Computed values

- Zr2Ga3 in Fdd2: PBEsol mean energy of a set of vacancies 2.10 eV
- HfNiBi in F-43m: r2SCAN bulk modulus 117 GPa
- RbAgZrS3 in Cmcm: r2SCAN volume 24 Å³ per atom
- CaHfIr2 in Fm-3m, (3 1 1) slab: r2SCAN work function 2.9 eV